[DFT (r2SCAN)] amorphous In-Ga-Zn-O (In:Ga:Zn = 3:1:1), O atom (bonded to 4 In; 3.41 Å from the defect) at an O vacancy (charge 0; the missing O was bonded to 2 In and 1 Ga; nearest metals In at 1.6 Å, Ga at 1.7 Å, In at 2.2 Å, In at 3.1 Å and Zn at 3.5 Å) (remark: such values missed their lab check; a learned potential made the glass; the sign means little, as η is near 1): C_Q (e²qQ/h) of ¹⁷O = 1.56 MHz, quadrupole asymmetry parameter η = 0.91
[ωB97M-V//r²SCAN+rVV10 with a CCSD(T) cluster correction] otherwise H-covered diamond(111), reaction H(g) + SiH3* → SiH2* + H2(g) (abstraction by a radical) at a surface C atom, a neighbouring C bears H, 0.88 nm² cell (remark: r2SCAN+rVV10 missed its lab check on barriers): activation energy from the adsorbed state = -0.05 eV, TS energy vs. separated reactants = 0.02 eV, reverse barrier height with respect to the products in their adsorbed state = 0.75 eV, overall activation energy, largest rise from any state to a later one, with desorption included = 0.07 eV
[r²SCAN ΔSCF on r²SCAN+rVV10 geometries] bare (110)-oriented tantalum surface, Si atom (in ClSi; bonded to Cl, and to 4 Ta of the surface) of reacted Si2Cl6 (split into ClSi (on Ta), 5 × Cl (on Ta) and Si (on Ta)), θ = 0.81 nm⁻² (remark: not checked against measurements; other products may be lower): vacuum-referenced Si 2p3/2 binding-energy shift (work function of the adsorbate-free surface added) vs. gas-phase Si2Cl6 (Si bonded to 3 Cl and Si) = -5.42 eV, initial-state component of the Si 2p3/2 binding-energy shift with respect to Si bonded to 3 Cl and another Si in the free Si2Cl6 molecule (vacuum-referenced by adding the adsorbate-free surface's work function) = -2.26 eV, final-state term of the Si 2p3/2 CLS (ref. Si bound to 3 Cl and Si in Si2Cl6 gas, adsorbate-free surface WF added) = -3.16 eV
[r²SCAN ΔSCF on r²SCAN+rVV10 geometries] Si0.5Ge0.5(100)-(2×1):H with one H per dimer atom, Ti atom (in C9H21O3Ti; bonded to 3 O, and to Si of the surface) of the adsorbed product of the step Si-H* + Ti(OiPr)4 → Si-Ti(OiPr)3* + iPrOH, θ = 0.82 nm⁻² (remark: its lab check passed, but had no case like this; one random arrangement of the alloy; its calibration, in a metal, may not carry over; the product may have lower forms; less sure, as electrons probably drifted into a level that the hole pulls down; less sure for a transition metal in a compound): Ti 2p3/2 binding energy (referenced to the vacuum level of the adsorbate-free surface, calibrated to one measured line) = 460.99 eV
[r²SCAN on r²SCAN+rVV10 geometries] bare (100)-oriented copper surface, Cl atom (in Cl5Si2; bonded to Si, and to Cu of the surface; Cl-Si 2.17 Å, Cl-surface Cu 2.55 Å) of reacted Si2Cl6 (split into Cl5Si2 (on Cu) and Cl (on Cu)), θ = 0.99 nm⁻² (remark: other products may be lower): Bader charge on Cl in the ground state = -0.72 e, Bader atomic charge q(Cl) in the core-hole final state, hole charge counted = -0.09 e, Bader electron gain ΔN of the adsorbate in response to core ionization (overestimates the transferred charge) = 0.62
[rev-vdW-DF2] NO adsorbed on Ru(0001) precovered with 1.9 (Cp) per nm², 1.59 nm² cell: shortest N-Ru distance (adsorbate N, surface Ru) = 2.02 angstrom, N–O bond distance in the adsorbate = 1.25 angstrom
[B3LYP-D4/C-PCM] second transition state in the aqueous cleavage of the Si-H bond of Si(OH)3-H by OH⁻ with N(CH3)4⁺, 3 further explicit waters, etchant at 1 mol/L, its parts already together, associative path; at this point: Si-H breaks and H transfer: length of the Si–H bond to the leaving group = 2.308 angstrom, magnitude of the imaginary frequency ν‡ = 366 1/cm
[r²SCAN+rVV10] α-cristobalite SiO2(101) with 4.9 single silanols per nm², reaction O-WCl4* + N2H4 → O-WCl3(NHNH2)* + HCl (co-reactant's ligand exchange; following O-H* + WCl5 → O-WCl4* + HCl; the grafted W is bonded to one O and one OH of the surface), 1.63 nm² cell (remark: not checked against measurements): adsorption energy of the reactant before it reacts (negative values mean binding) = -1.81 eV, reaction energy for the lowest-energy site found, between separated reactants and separated products = -0.44 eV